r2SCAN+SOC run on chalcopyrite AgTlSe₂ [I4̄2d] (remark: doubtful: so small a gap may close between the k-points) finished: calculated bandgap = 0.0 eV [expt.: AgTlSe2 (phase not stated): band gap = 0.72 eV]
MACE-MPA-0 (machine-learned potential) run on tetragonal Sc-Pd-Au compound Sc₃Pd₂Au [P4/mmm] (remark: without LO-TO splitting) finished: ω_max(Γ) = 187 cm^-1
LDA run on triclinic H₂InIBr₄ [P1] (remark: doubtful: it includes the strain energy of another functional's geometry) finished: enthalpy of formation = -0.7 eV atom⁻¹
HSE run on In3TeIS [P3m1], on the lattice of In3TeSeS finished: calculated bandgap = 0.0 eV
PET-MAD-S 1.6 (machine-learned potential) run on orthorhombic Ga₄N₂AsSb [Pmm2] finished: enthalpy of formation = -0.1 eV atom⁻¹
PET-OMat-S (machine-learned potential) run on hexagonal Ta₄SiC₂As [P6̄m2] finished: lowest zone-centre optic mode frequency (negative when imaginary) = 73.46 cm^-1
HSE run on hexagonal MgCN₂ (magnesium cyanamide) [P6₃/mmc] finished: calculated minimum direct band gap = 5.389 eV
PET-OMAD-S (machine-learned potential) run on Hf2RuAl3 [R-3m] finished: C44 = 78.48 GPa, Poisson's ratio (Hill) = 0.283, isotropic aggregate V_P = 4.966 km/s, S-wave velocity of the polycrystalline material = 2.730 km/s, elastic Debye temperature θ_D = 356.7 K
HSE run on monoclinic molybdenum tin platinum selenide (MoSnPt₂Se₈) [P2/m] (remark: doubtful: it includes the strain energy of another functional's geometry) finished: enthalpy of formation = -0.4 eV atom⁻¹
PET-OMat-S (machine-learned potential) run on rhombohedral Eu₃MgSe₂Te₂ [R3m] finished: compression modulus = 41 GPa
r²SCAN run on orthorhombic B₅N₃As₂ [Imm2] finished: mean atomic volume = 9 Å³ per atom
BLYP run on orthorhombic tungsten tantalum carbide (WTa₅C₆) [C222] finished: calculated bandgap = 0.0 eV